Task: estimate the r²SCAN result for LiAsSe2 in P4/mmm.
Answer: heat of formation -0.51 eV atom⁻¹